Simulation summary

crystal; symmetry; theory; E_f [eV atom⁻¹]
Ca2PdTiO6; C2/m, monoclinic; r2SCAN; -2.52
Cu4PS; P4/mmm, tetragonal; r2SCAN; -0.13
BeAl2S4; I-4, tetragonal; r2SCAN+rVV10; -1.25
Ru5B7; P-6m2, hexagonal; r2SCAN; -0.34
Eu2Os3B5; C2; r2SCAN; -0.47
Ca3SbN; P63/mmc; r2SCAN; -1.29
TlTe4; I4/mmm; r2SCAN+rVV10; -0.02
NaMgPO4 (sodium magnesium phosphate); I-4, tetragonal; r2SCAN+rVV10; -2.65
SnCl3F; P6_3/m, hexagonal; rev-vdW-DF2; -1.42
BiSn2Te2; R-3m, rhombohedral; r2SCAN; -0.02
Lu2RhIr; Amm2; r2SCAN; -0.86
CsPO2S; P2_1/c, monoclinic; r2SCAN+rVV10; -1.93